GaTaP (P-62m), [0001] axis strained uniaxially by +0.5% by DFT-r2SCAN => electronic density of states near the Fermi level (within about 0.2 eV) 0.433 states/eV per atom
CuIrTi2 (P4/mmm) by vdW-DF-C09 (remark: doubtful: it includes the strain energy of another functional's geometry) => formation enthalpy -0.50 eV/atom
NiCoRuSi6 (P3m1), [11-20] axis strained uniaxially by +2% by PET-OMat-S (machine-learned potential) => volume per atom 13.9 Å³ per atom
W3Ti (C2/m) by SCAN => electronic density of states near the Fermi level (within about 0.2 eV) 0.680 states/eV per atom
Hf2SSe3 (P3m1), +1% biaxial strain in the (0001) plane by r2SCAN+rVV10 => minimum optical phonon frequency ω_min at the Γ point (imaginary modes negative) 21.01 1/cm
Na2CuBr3 (P-3m1) by DFT-PBEsol => effective mass of electrons 0.27 mₑ
GaSc3N4 (P4/mmm) by DFT-PBEsol => Voigt–Reuss–Hill shear modulus 150.4 GPa, polycrystalline Young's modulus (Hill) 364.6 GPa, elastic stiffness coefficient c11 424.6 GPa, elastic stiffness coefficient c12 76.70 GPa, elastic stiffness coefficient c13 128.5 GPa, elastic stiffness coefficient c33 384.1 GPa
WTeSO9 (P3m1) by LAK (remark: doubtful) => electronic density of states near the Fermi level (within about 0.4 eV) 0.049 states/eV per atom
YBiTeSe (R3m) by WC => theoretical energy band gap 0.00 eV
MgGeZnO3 (P3m1), fixed MgCdZnO3 cell by DFT-PBEsol => effective mass of electrons 0.45 mₑ
TaN (I41md), -1.5% biaxial strain in the (110) plane, other dimensions held by PBEsol0 => theoretical energy band gap 1.52 eV [experimental value: unstrained TaN (ε, hexagonal, P-62m): band gap 0 eV (a metal, no gap)]
LaTaO4 (P2/c), +1% uniaxial strain along [001] by DFT-PBEsol => theoretical energy band gap 3.91 eV